DFT results

According to DFT (r2SCAN), the neutral V_Ni defect in Ni4Ru in I4/m, tetragonal (30-site supercell) has an avg. 1NN radial relaxation around the defect (+ outward, − inward) of -0.032 Å and a largest host-atom relaxation distance of 0.048 Å.
According to DFT (LDA), a sheet of NiO2 in R-3m (4 layers) has a CBM effective mass of 0.83 m_0.
According to hybrid DFT (HSE06), Pd substituting for Ir in VIr3 in Pm-3m (1 in 24) has a near-Fermi-level density of states (DOS, window half-width ≈ 0.4 eV) of 0.369 states/eV per atom.
According to hybrid DFT (HSE06), the neutral V_Al defect (site 7 of 8) in Al8As5PSb2 in Pm, monoclinic (64-site supercell) has a calculated largest gap near E_F of 0.837 eV and a maximum site-projected spin moment of 0.359 μ_B.
At the PET-OMat-S (machine-learned potential) level, Al3Fe4Ga in Pmmm, orthorhombic shows a shear modulus (VRH average) of 66.84 GPa, a Young's modulus (Voigt–Reuss–Hill average) of 176.7 GPa and a Voigt-Reuss-Hill Poisson ratio ν_VRH of 0.322.
According to GFN1-xTB (tight binding), P substituting for Si (site 7 of 7) in SiC in Cm (7.14% P) has a near-Fermi-level density of states (DOS, window half-width ≈ 0.4 eV) of 0.104 states/eV per atom.
At the DFT-PBEsol level, the Gd_Ba defect in B8 barium monoxide (1-in-18 replacement) (remark: doubtful) shows a total spin moment per cell of 7.061 μ_B and a maximum site-projected spin moment of 6.861 μ_B.
At the hybrid DFT (HSE06) level, IMgSbSe2 (010) in C2/m, monoclinic (film 4.0 angstroms in thickness) shows a surface energy of 0.18 J/m^2.
At the r2SCAN+SOC level, 3C-IrO3Sr (100) (film 5.6 angstroms in thickness) shows a near-Fermi-level density of states (DOS, window half-width ≈ 0.2 eV) of 0.492 states/eV per atom.
At the DFT (r2SCAN) level, the Ge_As defect (site 2 of 2) in As2Ga3Sb in P31m, trigonal (1-in-12 replacement) shows a lattice parameter along the a axis of 7.107 Å, a c of 6.774 Å, a ⟨d⟩ from the doped site to its 4 NNs of 2.441 Å and a volume change per atom of -0.080 %.
At the hybrid DFT (HSE06) level, Ca2Pb4S2Se3Te in Pmm2, orthorhombic shows a median energy of optical excitations of 4.032 eV and an enthalpy of mixing ΔH_mix from the Pmmm end members Ca2Pb4Te3Se3 and Ca2Pb4Se3S3 of 0.215 meV/atom.
At the rVV10 level, a two-dimensional (2D) nanosheet of GeNi3Te2 in P6_3/mmc, hexagonal (2-layer-thick film) shows a cleaving energy of 0.57 J/m^2.
According to DFT (r2SCAN), LiAlO2 (lithium aluminum oxide) in R3m, rhombohedral has a static k value of 7.5.
At the rMS-RPBEl level, Mg5Zr4 (110) in I4/mmm, tetragonal (film 13.9 angstroms in thickness) (remark: doubtful: it includes the strain energy of another functional's geometry) shows a surface energy of 1.82 J/m^2.
According to DFT-PBEsol, the Pt_Pd defect in Cu2Pd2Sn in C2/m, monoclinic (1-in-12 replacement) has an energy of substitution of 0.08 eV.
At the hybrid DFT (HSE06) level, P2Rh3 in C222, orthorhombic shows a near-Fermi-level density of states (DOS, window half-width ≈ 0.4 eV) of 0.337 states/eV per atom.
At the hybrid DFT (HSE06) level, a thin film exposing the (100) face of Fe2NiPd3 (film thickness ca. 12 Å, Miller indices {112} in the underlying tetragonal lattice, Mn substitution at the outermost Fe positions) shows a WF of 4.06 eV.
According to hybrid DFT (HSE06), the Co_Rh defect in GePtRh in F-43m, cubic (1-in-8 replacement) has a near-Fermi-level density of states (DOS, window half-width ≈ 0.4 eV) of 0.298 states/eV per atom.
At the DFT-PBEsol level, the C_O defect (4-fold site) in perovskite GaO3Y (1-in-24 replacement) shows an energy of substitution of 8.67 eV.
At the GAM level, CdO4Rb2Zn2 in C2/m, monoclinic (remark: doubtful: it includes the strain energy of another functional's geometry) shows an E_form of -1.07 eV/atom.
According to hybrid DFT (HSE06), the (100) surface of Zr2Si in I4/mmm (9.7 Å film) has a near-Fermi-level density of states (DOS, window half-width ≈ 0.2 eV) of 0.772 states/eV per atom.
According to r2SCAN+SOC, Cu2Sc2Sn in P4/mbm, tetragonal has a volume per atom of 17.8 A^3/atom.
At the DFT-PBEsol level, La3In2 in Immm shows a near-Fermi-level density of states (DOS, window half-width ≈ 0.2 eV) of 0.875 states/eV per atom.
At the WC level, Ag2Al4Cu3Ti (010) in Cm, monoclinic (film 4.1 angstroms in thickness) (remark: doubtful: it includes the strain energy of another functional's geometry) shows a surface energy of 1.37 J/m^2.
At the DFT-PBEsol level, AlCCrTa (10-10) in P6_3mc, hexagonal (film 10.3 angstroms in thickness) shows a magnetization M of 0.12 μB/atom.
At the DFT-PBEsol level, Al5N6Sc (10-10) in P31m, trigonal (film 14.3 angstroms in thickness) shows a surface energy of 2.29 J/m^2.
According to DFT-PBEsol, MgCd2ZnO4 in Cmmm has a calculated energy band gap of 0.00 eV.
At the DFT (r2SCAN) level, Cd2Pr (10-10) in P6/mmm, hexagonal (film 8.8 angstroms in thickness) shows a WF of 4.17 eV.
According to r2SCAN+D3(BJ), the Bi_Rh defect in F6MgRh in R-3, rhombohedral (1-in-4 replacement) (remark: doubtful: the cell isn't fully relaxed) has a calculated largest gap near E_F of 1.596 eV and a calculated HOMO-LUMO energy gap ΔE_HL of 0.104 eV.
At the DFT (r2SCAN) level, Bi2CdK2Sr in P-4m2, tetragonal shows a Debye temperature derived from elastic moduli of 142.2 K.
At the hybrid DFT (HSE06) level, the neutral Mn_Hf defect in Hf2MnPd9 in P4/mmm, tetragonal (24-site supercell) shows a near-Fermi-level density of states (DOS, window half-width ≈ 0.4 eV) of 0.414 states/eV per atom, a near-E_F spin polarization of -4.48 %, a total spin moment per cell of 13.83 μ_B and a maximum site-projected spin moment of 4.525 μ_B.
At the r2SCAN+SOC level, AsGeW (010) in C2/m, monoclinic (film 6.5 angstroms in thickness) shows a WF of 4.88 eV.